Crystal & Functional & Remark & Result \\
\hline
junction between SiGe (Ge content 87.5%) and Ge, pseudomorphic on Ge(001) & HSE06 + SOC & - & electron barrier from the first layer into the second layer -0.0162 eV; hole barrier from the first layer into the second layer -0.0796 eV; theoretical energy gap of the first layer 0.811 eV; theoretical energy gap of the second layer 0.716 eV \\
junction between Ca$_{0.5}$Pb$_{0.5}$HfO$_3$ and PbSnO$_3$, pseudomorphic on Ba$_{0.5}$Pb$_{0.5}$HfO$_3$(001) & a dielectric-dependent hybrid + SOC & this method failed a lab check: barrier for electrons & electron barrier from the first layer into the second layer -1.93 eV \\
junction between In$_{0.5}$Al$_{0.125}$Ga$_{0.375}$P and In$_{0.5}$Al$_{0.375}$Ga$_{0.125}$P, pseudomorphic on GaAs(001) & HSE06 + SOC & - & electron barrier from the first layer into the second layer 0.00981 eV; hole barrier from the first layer into the second layer 0.101 eV; theoretical energy gap of the first layer 2.06 eV; theoretical energy gap of the second layer 2.17 eV \\
AlAs0.9375Sb0.0625/GaAs0.875Sb0.125 on GaAs(001) & HSE06 + SOC & - & electron barrier from the first layer into the second layer -0.0873 eV; hole barrier from the first layer into the second layer -0.634 eV; theoretical energy gap of the first layer 1.78 eV; theoretical energy gap of the second layer 1.06 eV \\
junction between BaZrO$_3$ and BiYO$_3$, pseudomorphic on LaInO$_3$(001) & a dielectric-dependent hybrid + SOC & this method failed a lab check: barrier for electrons & electron barrier from the first layer into the second layer -0.267 eV \\
junction between PbSn$_{0.5}$Ti$_{0.5}$O$_3$ and KNbO$_3$, pseudomorphic on PbSn$_{0.5}$Ti$_{0.5}$O$_3$(001) & a dielectric-dependent hybrid + SOC & this method failed a lab check: barrier for electrons & electron barrier from the first layer into the second layer -1.06 eV \\
In0.375Al0.625As0.5625Sb0.4375/AlSb on GaSb(001) & HSE06 + SOC & - & electron barrier from the first layer into the second layer 0.436 eV; hole barrier from the first layer into the second layer -0.112 eV; theoretical energy gap of the first layer 1.13 eV; theoretical energy gap of the second layer 1.46 eV \\
junction between SrZrO$_3$ and SrHf$_{0.75}$Sn$_{0.25}$O$_3$, pseudomorphic on KTaO$_3$(001) & a dielectric-dependent hybrid + SOC & this method failed a lab check: barrier for electrons & electron barrier from the first layer into the second layer 0.923 eV \\
junction between β-(Al$_{0.25}$Ga$_{0.75}$)$_2$O$_3$ and β-Al$_{0.75}$In$_{0.5}$Ga$_{0.75}$O$_3$, pseudomorphic on β-Ga$_2$O$_3$($\bar{2}$01) & a dielectric-dependent hybrid + SOC & - & electron barrier from the first layer into the second layer -0.129 eV; theoretical energy gap of the first layer 5.41 eV; theoretical energy gap of the second layer 4.97 eV \\
junction between β-Al$_{0.75}$In$_{0.25}$GaO$_3$ and β-Al$_{0.5}$In$_{0.5}$GaO$_3$, pseudomorphic on β-AlIn$_{0.5}$Ga$_{0.5}$O$_3$(010) & a dielectric-dependent hybrid + SOC & - & electron barrier from the first layer into the second layer -0.575 eV; theoretical energy gap of the first layer 5.47 eV; theoretical energy gap of the second layer 4.69 eV \\
Hg0.375Cd0.25Mg0.375S/Hg0.3125Zn0.5625Cd0.125S0.125Se0.875 on InP(110) & HSE06 + SOC & - & electron barrier from the first layer into the second layer -0.116 eV; hole barrier from the first layer into the second layer -0.601 eV; theoretical energy gap of the first layer 1.89 eV; theoretical energy gap of the second layer 1.17 eV \\
junction between K$_{0.5}$Ag$_{0.5}$NbO$_3$ and K$_{0.5}$Ag$_{0.5}$TaO$_3$, pseudomorphic on AgNbO$_3$(001) & a dielectric-dependent hybrid + SOC & this method failed a lab check: barrier for electrons & electron barrier from the first layer into the second layer 0.664 eV \\
junction between InAlAs (In content 62.5%) and In$_{0.6875}$Ga$_{0.3125}$As$_{0.1875}$P$_{0.8125}$, pseudomorphic on InP(001) & HSE06 + SOC & - & electron barrier from the first layer into the second layer -0.0681 eV; hole barrier from the first layer into the second layer 0.103 eV; theoretical energy gap of the first layer 1.15 eV; theoretical energy gap of the second layer 1.18 eV \\
junction between β-AlGaO$_3$ and β-(Al$_{0.25}$Ga$_{0.75}$)$_2$O$_3$, pseudomorphic on β-AlGaO$_3$(010) & a dielectric-dependent hybrid + SOC & - & electron barrier from the first layer into the second layer -0.645 eV; theoretical energy gap of the first layer 6.41 eV; theoretical energy gap of the second layer 5.67 eV \\
junction between AlSb and AlGaSb (Al content 12.5%), pseudomorphic on GaSb(001) & HSE06 + SOC & - & electron barrier from the first layer into the second layer -0.352 eV; hole barrier from the first layer into the second layer -0.387 eV; theoretical energy gap of the first layer 1.46 eV; theoretical energy gap of the second layer 0.716 eV \\
junction between Si$_{0.15625}$Ge$_{0.75}$Sn$_{0.09375}$ and Ge, pseudomorphic on Si$_{0.875}$Sn$_{0.125}$(110) & HSE06 + SOC & - & electron barrier from the first layer into the second layer 0.0750 eV; hole barrier from the first layer into the second layer 0.0701 eV; theoretical energy gap of the first layer 0.457 eV; theoretical energy gap of the second layer 0.602 eV \\